Simulation summary

r2SCAN+rVV10 gives the band of the Hf-O stretch of OH bonded to Hf and Zn (one mode per cell) at the reacting site after the step Hf-O-H* + ZnEt2 → Hf-O-ZnEt* + C2H6 (earlier: HfCl4 binds at O-H and loses Cl as HCl, then H2O replaces the grafted group's Cl with OH, releasing HCl (three times)) on α-cristobalite SiO2(101) with 4.9 single silanols per nm² (1.6 nm² cell) (remark: such values missed their lab check in r2SCAN+rVV10; the product may have lower forms) a harmonic wavenumber of 578 cm-1 and a harmonic wavenumber with D in place of H of 561 cm-1.